First-principles data

r2SCAN predicts that an O atom (bonded to 2 Ga and 1 Zn; 3.15 Å from the defect) at an O vacancy (charge +2; the missing O was bonded to 2 In and 2 Zn; nearest metals Zn at 2.1 Å, In at 2.4 Å, In at 2.5 Å, Zn at 2.5 Å and In at 3.2 Å) in amorphous In-Ga-Zn-O (In:Ga:Zn = 3:1:2) (remark: not checked against measurements; a learned potential made the glass; without the cell's charged background, about 0.2 eV higher per unit of positive charge; with the core hole its sign may differ) has an O 1s BE shift (initial state only) vs. mean O BE of the defect-free film of 0.20 eV and an initial-state oxygen 1s core-electron binding energy minus that of the same atom without the defect of 0.08 eV.
HSE06 on r2SCAN+rVV10 geometries predicts that (Ca, Hf)-codoped w-AlN with Ca on 8.33% and Hf on 8.33% of cation sites ((0001) growth plane, -2% biaxial strain, disorder represented by a single quasi-random Al₄₀Ca₄Hf₄N₄₈ supercell) (remark: this method missed its lab check) has a calculated energy gap (counting any defect levels) of 3.6 eV.